oxygen vacancy near the interface of (0001)-oriented Al0.25Ga0.75N with Al2O3, Ga-face (0001) Al0.25Ga0.75N/a-Al2O3 interface 1, site 3.0 Å into the Al2O3, bonded to 4 Al by HISS (remark: one site in one model; a lower structure may be missing; the same calculation in HSE06 missed its lab check) → thermodynamic charge transition level ε(+2/+1) referenced to the Al0.25Ga0.75N valence band maximum 3.77 eV
V_N near the Si3N4/Al0.25Ga0.75N interface on the polar faces of Al0.25Ga0.75N, N-face (000-1) Al0.25Ga0.75N/a-Si3N4 interface 2, site 4.0 Å into the Si3N4, bonded to 3 Si by TASK (remark: one site in one model; the defect moves or rebonds away from this site; the same calculation in HSE06 missed its lab check) → thermodynamic charge transition level ε(+1/-1) referenced to the Al0.25Ga0.75N valence band maximum 2.97 eV
gallium dangling bond back-bonded to three nitrogen atoms near the interface of SiO2 on polar Al0.25Ga0.75N faces, 0.5 Å deep in Al0.25Ga0.75N, measured from interface 1, its cation face (0001) adjoining SiO2 by r2SCAN meta-GGA (remark: one site in one model; the same calculation in HSE06 failed its lab check on Si and SiC) → thermodynamic charge transition level ε(+1/0) referenced to the Al0.25Ga0.75N valence band maximum 2.45 eV
N vacancy near the interface of pseudomorphic Al0.25Ga0.75N on GaN(0001), 1.6 Å into the Al0.25Ga0.75N from interface 2, the N face, (000-1), of GaN against Al0.25Ga0.75N, at a site bonded to 1 Al + 3 Ga by HSE06 hybrid DFT (remark: one site in one model; this method missed its lab check) → thermodynamic charge transition level ε(+1/0) referenced to the Al0.25Ga0.75N valence band maximum 3.35 eV, conduction band minimum of Al0.25Ga0.75N minus the (+1/0) charge transition level 0.37 eV